DFT results

[rev-vdW-DF2] Si(CH3)2/Cu(111) adsorption system (remark: this method missed its lab check): E_f [CH4(g)/SiH4(g)/H2(g) reference] = 0.18 eV